orthorhombic FeNi2(310) slab (Cmcm, #63)
functional: r2SCAN
specific surface energy: 2.3 J m-2

tetragonal N3Nd2Zr3 (P4/n, #85)
functional: r2SCAN
remark: 4f moments left out
magnetization M: 0.0 Bohr magnetons per atom

orthorhombic BiNbO4 (Cmc21, #36)
functional: r2SCAN
ΔE_f: -2.3 eV atom⁻¹

tetragonal Fe2Ge7Ru(310) slab (I4/mmm, #139)
functional: r2SCAN
specific surface energy: 1.1 J m-2

orthorhombic BaCr2O6Ru (Ama2, #40)
functional: r2SCAN+U
max. atomic moment: 2.40 μ_B
magnetization: 0.33 T
energetic preference for ferromagnetism over the lowest-lying alternative ordering: -43 meV per magnetic atom

LiMn3Te4 (Pm-3m), double counting: fixed, bands: r2scan, kelvin: 600
functional: r2SCAN+DMFT at 600 K with a fixed double counting, paramagnetic
DMFT gap in the paramagnetic phase: 0.0 eV
largest dynamically screened local magnetic moment along a single axis in the paramagnetic phase (DMFT): 4.26 μ_B
largest DMFT instantaneous on-site magnetic moment (z component): 4.33 μ_B

orthorhombic ScSi (Pmma, #51)
functional: r2SCAN
mass per unit volume: 3.20 g/cc
decomposition energy (negative if stable): 130 meV atom⁻¹
cohesive energy (E_coh): 5.08 eV atom⁻¹
electronic DOS g(E_F): 0.55 per eV per atom
lab value: ScSi (CrB type, Cmcm): density = 3.36 g/cm³

tetragonal BeFe4SiV2(210) slab (P4/mmm, #123), without spin polarization
functional: PBEsol
specific surface energy: 3.7 J m-2

anti-Ruddlesden-Popper Ba4OSb2
functional: diffusion Monte Carlo on cohesion (with LDA's fixed nodes)
DMC cohesive energy: 3.91 eV atom⁻¹

AlSi3N5 (R3m)
functional: r2SCAN
magnetization M: 0.0 Bohr magnetons per atom

tetragonal Fe2GeMg2Sn (P4mm, #99)
functional: PBEsol
modulus of rigidity: 38 GPa
elastic modulus: 99 GPa

monoclinic GeLiTe2 (P2/m, #10)
functional: r2SCAN+rVV10
modulus of rigidity: 16 GPa
elastic modulus: 41 GPa